r²SCAN gives NbMo8 (space group I4/mmm) (+1% biaxial strain in the (001) plane, other dimensions held) an average nearest-neighbor distance ⟨dNN⟩ of 2.733 Å, a shortest Mo nearest-neighbour distance of 2.706 Å and a distance from molybdenum to the furthest atom in its first coordination sphere of 2.787 Å.
optPBE-vdW gives Co5RuMoW (space group #5) (ε_[010] = -2.4%, uniaxial) a calculated energy gap of 0.0 eV.
HSE gives RuBaO3 (space group #11) (lattice fixed to that of SrRuO3) a Debye temperature (elastic) of 458.3 K.
HSE predicts that SrCdYTaO6 (space group F-43m) has a calculated min. direct gap of 4.005 eV and a direction-averaged hole mass mh (harmonic mean) of 0.598 mₑ.
HSE predicts that H4Hg2N2BrCl (space group #25) ((001) plane strained biaxially by +2.4%, remaining dimensions unchanged) has an electron band mass of 0.48 mₑ.
WC gives ZnAu2SiS3Se (space group #8) (remark: doubtful: it includes the strain energy of another functional's geometry) a formation energy of -0.3 eV per atom.
LDA gives PtSn2S3Se3 (space group #156) (+0.8% biaxial strain parallel to (0001)) a calculated min. direct gap of 1.050 eV.
GGA-PBEsol gives La2Pd2Ag (space group Cmmm) (on the lattice of La2Ni2Ag) an average nearest-neighbor distance ⟨dNN⟩ of 2.723 Å and a mean distance between the palladium site and the 9 closest atoms of 2.867 Å.